Q: What does transition-state theory on r²SCAN+rVV10 (no better than guessing on published processes) give for the initial uptake of tricarbonyl(2,3-dimethylbutadiene)ruthenium after the inhibitor acetylacetone (enol) (100 Pa; a full layer wherever it stays) on bare TiN(100) compared with a-Si₃N₄ terminated by 4.3 NH₂ and 4.3 NH groups per nm² (at 10 Pa precursor) (remark: this method missed its lab check on sticking probabilities; first steps on ideal surfaces, not a film's selectivity; one patch of a glass that a learned potential made; the slab has a lower form; this approach missed its lab check on selectivity; uptake on TiN(100) may be too low)?
A: The base-10 logarithm of the TiN(100)-to-Si₃N₄ uptake rate ratio at 150 °C is -28.1, the base-10 logarithm of the TiN(100)-to-Si₃N₄ uptake rate ratio at 250 °C is -23.2 and the base-10 logarithm of the TiN(100)-to-Si₃N₄ uptake rate ratio at 350 °C is -19.8.